Simulation summary

formula, symmetry, system, theory, remark, result
4H-carborundum, -, "(V_{C}–Ga_{Si}) defect complex, 4H polytype, charge 0, spin 1/2, on the hexagonal site of Si and the quasi-cubic site of C, about Cs symmetry, nucleus: Si with 3 C at 1.87 to 1.91 Å, 3.19 Å from the atom with the most spin, mean of 2 alike", PBEsol on HSE06 geometries, -, net spin within the atom's Voronoi cell 0.099 electrons
anatase titanium(IV) oxide, -, "vanadium dopant on a Ti site, charge 0, spin 1/2, about Cs symmetry, nucleus: Ti with 6 O at 1.90 to 1.99 Å, 3.77 Å from the atom with the most spin, mean of 2 alike", r2SCAN on HSE06 geometries, -, net spin within the atom's Voronoi cell 0.010 electrons
m-zirconium(IV) oxide, -, "(Sr_{Zr}–Nb_{Zr}) defect complex, charge -2, spin 1/2, about C1 symmetry, nucleus: Zr with 7 O at 1.99 to 2.31 Å, 3.92 Å from the atom with the most spin", DD-PBE0 on HSE06 geometries, -, net spin within the atom's Voronoi cell 0.020 electrons
o-hafnium(IV) oxide, No. 29, "(Zr_{Hf}–Si_{Hf}) defect complex, charge +1, spin 1/2, about C1 symmetry, nucleus: Si with 6 O at 1.78 to 1.87 Å, part of the defect, 1.78 Å from the atom with the most spin", r2SCAN on HSE06 geometries, the electron may be partly the host's own, net spin within the atom's Voronoi cell -0.013 electrons
θ-aluminum(III) oxide, No. 12, "(N_{O}–Hf_{Al}) defect complex, charge -1, spin 1/2, on the Al site with 6 O at a mean 1.93 Å and the O site with 4 Al at a mean 1.93 Å, about Cs symmetry, nucleus: Hf with 1 N at 2.02 Å and 5 O at 2.04 to 2.29 Å, part of the defect and with the most spin", r2SCAN on HSE06 geometries, -, net spin within the atom's Voronoi cell 0.360 electrons
hexagonal gallium mononitride, -, "(Mn_{Ga}–Ca_{Ga}) defect complex, charge 0, spin 3/2, about Cs symmetry, nucleus: Ga with 4 N at 1.92 to 1.97 Å, 3.23 Å from the atom with the most spin, mean of 2 alike", HSE06 hybrid DFT, -, net spin within the atom's Voronoi cell 0.012 electrons; atomic s spin population ρ_s (PAW sphere) 0.005 electrons; site-projected net spin of p character (PAW sphere) 0.009 electrons
ordered Hf0.5Zr0.5O2, No. 7, "(H_{i}–Ga_{Hf}) defect complex, polar orthorhombic phase, Hf and Zr in alternate (001) planes, charge +1, spin 1/2, about C1 symmetry, nucleus: Hf with 7 O at 2.09 to 2.29 Å, 3.49 Å from the atom with the most spin", DD-PBE0 on HSE06 geometries, "a lower, rearranged state exists", net spin within the atom's Voronoi cell -0.004 electrons
c-elemental silicon, -, "(Sb_{Si}–Pt_{Si}) defect complex, charge 0, spin 1/2, about Cs symmetry, nucleus: Si with 4 Si at 2.35 to 2.36 Å, 5.91 Å from the atom with the most spin, mean of 2 alike", DD-PBE0 on HSE06 geometries, -, net spin within the atom's Voronoi cell 0.029 electrons
rutile tin(IV) oxide, No. 136, "(Zn_{Sn}–Sb_{Sn}) defect complex, charge +1, spin 1, about C1 symmetry, nucleus: Sn with 6 O at 2.02 to 2.17 Å, 4.92 Å from the atom with the most spin", DD-PBE0 on HSE06 geometries, -, net spin within the atom's Voronoi cell -0.007 electrons
3C-gallium monophosphide, -, "(V_{Ga}–N_{P}) defect complex, charge -1, spin 1, about C3v symmetry, nucleus: P with 4 Ga at 2.36 to 2.39 Å, 3.93 Å from the atom with the most spin, mean of 6 alike", HSE06 hybrid DFT, -, net spin within the atom's Voronoi cell 0.038 electrons; atomic s spin population ρ_s (PAW sphere) 0.002 electrons; site-projected net spin of p character (PAW sphere) 0.023 electrons
β-trisilicon tetranitride, No. 176, "(Si_{N}–Si_{N}) defect complex, charge -1, spin 1/2, on the N site with 3 Si at a mean 1.73 Å and the N site with 3 Si at a mean 1.73 Å, about C1 symmetry, nucleus: Si with 4 N at 1.70 to 1.77 Å, 2.99 Å from the atom with the most spin", DD-PBE0 on HSE06 geometries, this charge is never the stable one, net spin within the atom's Voronoi cell 0.018 electrons
hexagonal La2O3, P-3m1, "Si on La's site next to Y on La's site, charge 0, spin 1/2, about Cs symmetry, nucleus: Si with 4 O at 1.64 to 1.68 Å, 1 Y at 3.19 Å and 2 La at 3.24 Å, part of the defect, 3.19 Å from the atom with the most spin", PBEsol on HSE06 geometries, this charge is never the stable one, net spin within the atom's Voronoi cell 0.004 electrons